Computed values

When the gas-phase oxidative addition Ru(chd)(CO)2 + PH3 → RuH(PH2)(chd)(CO)2 (chd: 1,3-cyclohexadiene) is calculated with transition-state theory with Eckart tunneling on r²SCAN-D4//ωB97X-D3(BJ) (remark: the same calculation in ωB97M-V missed its lab check on rates; overstated, as the saddle lies below the reactants; may be far slower at low pressure; the pair may be trapped as a complex), the log10 of the rate constant in cm³ molecule⁻¹ s⁻¹ (100 °C, high-pressure limit) is -9.4, the log10 of the rate constant in cm³ molecule⁻¹ s⁻¹ (200 °C, high-pressure limit) is -9.4, the log10 of the rate constant in cm³ molecule⁻¹ s⁻¹ (300 °C, high-pressure limit) is -9.7 and the log10 of the rate constant in cm³ molecule⁻¹ s⁻¹ (400 °C, high-pressure limit) is -10.2. We ran transition-state theory with Eckart tunneling on r²SCAN-D4//ωB97X-D3(BJ) on the gas-phase protolysis BCl2I + HI → BClI2 + HCl (remark: the same calculation in ωB97M-V missed its lab check on rates) and found that its log10 of the rate constant in cm³ molecule⁻¹ s⁻¹ (100 °C, high-pressure limit) is -25.3, its log10 of the rate constant in cm³ molecule⁻¹ s⁻¹ (200 °C, high-pressure limit) is -22.7, its log10 of the rate constant in cm³ molecule⁻¹ s⁻¹ (300 °C, high-pressure limit) is -21.0 and its log10 of the rate constant in cm³ molecule⁻¹ s⁻¹ (400 °C, high-pressure limit) is -19.7. When the bimolecular gas-phase exchange RhH(CO)4 + In(CH3)3 → Rh(CH3)(CO)4 + InH(CH3)2 is calculated with transition-state theory with Eckart tunneling on PW6B95-D3(BJ)//ωB97X-D3(BJ) (remark: not checked against measurements; a far lower saddle may exist), the log10 of the rate constant in cm³ molecule⁻¹ s⁻¹ (100 °C, high-pressure limit) is -38.3, the log10 of the rate constant in cm³ molecule⁻¹ s⁻¹ (200 °C, high-pressure limit) is -33.5, the log10 of the rate constant in cm³ molecule⁻¹ s⁻¹ (300 °C, high-pressure limit) is -30.3 and the log10 of the rate constant in cm³ molecule⁻¹ s⁻¹ (400 °C, high-pressure limit) is -28.1. When the gas-phase abstraction reaction between Co(acac)2 and NH2 producing Co(CH3C(O)CHC(CH2)O)(acac) plus NH3 (acac: acetylacetonate) is calculated with transition-state theory with Eckart tunneling on r²SCAN-D4//ωB97X-D3(BJ) (remark: not checked against measurements), the log10 of the rate constant in cm³ molecule⁻¹ s⁻¹ (100 °C, high-pressure limit) is -13.2, the log10 of the rate constant in cm³ molecule⁻¹ s⁻¹ (200 °C, high-pressure limit) is -13.1, the log10 of the rate constant in cm³ molecule⁻¹ s⁻¹ (300 °C, high-pressure limit) is -13.1 and the log10 of the rate constant in cm³ molecule⁻¹ s⁻¹ (400 °C, high-pressure limit) is -13.0. When the protolytic elimination of HCl from WOCl4 + CH3CH2OH to form WO(CH3CH2O)Cl3 in the gas phase is calculated with transition-state theory with Eckart tunneling on PW6B95-D3(BJ)//ωB97X-D3(BJ) (remark: the same calculation in ωB97M-V missed its lab check on rates; overstated, as the saddle lies below the reactants), the log10 of the rate constant in cm³ molecule⁻¹ s⁻¹ (100 °C, high-pressure limit) is -14.5, the log10 of the rate constant in cm³ molecule⁻¹ s⁻¹ (200 °C, high-pressure limit) is -14.5, the log10 of the rate constant in cm³ molecule⁻¹ s⁻¹ (300 °C, high-pressure limit) is -14.5 and the log10 of the rate constant in cm³ molecule⁻¹ s⁻¹ (400 °C, high-pressure limit) is -14.5. We ran transition-state theory with Eckart tunneling on PW6B95-D3(BJ)//ωB97X-D3(BJ) on the gas-phase ligand exchange Ti(N(CH3)2)2Cl2 + Si2H6 → TiH(N(CH3)2)2Cl + SiH3SiH2Cl (remark: not checked against measurements) and found that its log10 of the rate constant in cm³ molecule⁻¹ s⁻¹ (100 °C, high-pressure limit) is -30.6, its log10 of the rate constant in cm³ molecule⁻¹ s⁻¹ (200 °C, high-pressure limit) is -27.4, its log10 of the rate constant in cm³ molecule⁻¹ s⁻¹ (300 °C, high-pressure limit) is -25.3 and its log10 of the rate constant in cm³ molecule⁻¹ s⁻¹ (400 °C, high-pressure limit) is -23.7. We ran transition-state theory with Eckart tunneling on PBE0-D3(BJ)//ωB97X-D3(BJ) on the gas-phase oxidative addition of HBr to PtCl2(CO)2 to form PtHBrCl2(CO)2 (remark: the same calculation in ωB97M-V missed its lab check on rates; may be far slower at low pressure) and found that its log10 of the rate constant in cm³ molecule⁻¹ s⁻¹ (100 °C, high-pressure limit) is -35.8, its log10 of the rate constant in cm³ molecule⁻¹ s⁻¹ (200 °C, high-pressure limit) is -31.0, its log10 of the rate constant in cm³ molecule⁻¹ s⁻¹ (300 °C, high-pressure limit) is -27.9 and its log10 of the rate constant in cm³ molecule⁻¹ s⁻¹ (400 °C, high-pressure limit) is -25.7. When the bimolecular gas-phase exchange TaF5 + BBr3 → TaBrF4 + BBr2F is calculated with transition-state theory with Eckart tunneling on PW6B95-D3(BJ)//ωB97X-D3(BJ) (remark: not checked against measurements; part of the path wasn't followed, so the barrier may be higher; overstated, as the saddle lies below the reactants), the log10 of the rate constant in cm³ molecule⁻¹ s⁻¹ (100 °C, high-pressure limit) is -14.2, the log10 of the rate constant in cm³ molecule⁻¹ s⁻¹ (200 °C, high-pressure limit) is -14.3, the log10 of the rate constant in cm³ molecule⁻¹ s⁻¹ (300 °C, high-pressure limit) is -14.4 and the log10 of the rate constant in cm³ molecule⁻¹ s⁻¹ (400 °C, high-pressure limit) is -14.4. We ran transition-state theory with Eckart tunneling on r²SCAN-D4//ωB97X-D3(BJ) on the gas-phase insertion Si(CH3)4 + SiCl2 → CH3Si(CH3)2SiCl2CH3 (remark: the same calculation in ωB97M-V missed its lab check on rates; may be far slower at low pressure) and found that its log10 of the rate constant in cm³ molecule⁻¹ s⁻¹ (100 °C, high-pressure limit) is -27.4, its log10 of the rate constant in cm³ molecule⁻¹ s⁻¹ (200 °C, high-pressure limit) is -24.8, its log10 of the rate constant in cm³ molecule⁻¹ s⁻¹ (300 °C, high-pressure limit) is -23.0 and its log10 of the rate constant in cm³ molecule⁻¹ s⁻¹ (400 °C, high-pressure limit) is -21.8. We ran transition-state theory with Eckart tunneling on PW6B95-D3(BJ)//ωB97X-D3(BJ) on the gas-phase oxidative addition of Si2H6 to IrH(PF3)3 to form IrH(SiH3)2(PF3)3 (remark: the same calculation in ωB97M-V missed its lab check on rates; overstated, as the saddle lies below the reactants; may be far slower at low pressure) and found that its log10 of the rate constant in cm³ molecule⁻¹ s⁻¹ (100 °C, high-pressure limit) is -14.0, its log10 of the rate constant in cm³ molecule⁻¹ s⁻¹ (200 °C, high-pressure limit) is -14.3, its log10 of the rate constant in cm³ molecule⁻¹ s⁻¹ (300 °C, high-pressure limit) is -14.5 and its log10 of the rate constant in cm³ molecule⁻¹ s⁻¹ (400 °C, high-pressure limit) is -14.6. We ran transition-state theory with Eckart tunneling on PW6B95-D3(BJ)//ωB97X-D3(BJ) on the gas-phase abstraction Ta(N(CH3)2)5 + CH3 → Ta(CH3NCH2)(N(CH3)2)4 + CH4 (remark: not checked against measurements) and found that its log10 of the rate constant in cm³ molecule⁻¹ s⁻¹ (100 °C, high-pressure limit) is -15.5, its log10 of the rate constant in cm³ molecule⁻¹ s⁻¹ (200 °C, high-pressure limit) is -15.1, its log10 of the rate constant in cm³ molecule⁻¹ s⁻¹ (300 °C, high-pressure limit) is -14.7 and its log10 of the rate constant in cm³ molecule⁻¹ s⁻¹ (400 °C, high-pressure limit) is -14.4. When the bimolecular gas-phase exchange SiF4 + SiCl(CH3)3 → SiClF3 + SiF(CH3)3 is calculated with transition-state theory with Eckart tunneling on PW6B95-D3(BJ)//ωB97X-D3(BJ) (remark: not checked against measurements), the log10 of the rate constant in cm³ molecule⁻¹ s⁻¹ (100 °C, high-pressure limit) is -35.3, the log10 of the rate constant in cm³ molecule⁻¹ s⁻¹ (200 °C, high-pressure limit) is -30.9, the log10 of the rate constant in cm³ molecule⁻¹ s⁻¹ (300 °C, high-pressure limit) is -28.0 and the log10 of the rate constant in cm³ molecule⁻¹ s⁻¹ (400 °C, high-pressure limit) is -25.9.